| compound | symmetry | system | functional | density of states within about 0.4 eV of the Fermi energy [states/eV per atom] |
|---|---|---|---|---|
| hexagonal Mo1 S2 Se2 Ta1 | P-6m2 | neutral missing Se atom, 24-atom cell | rev-vdW-DF2 | 0.474 |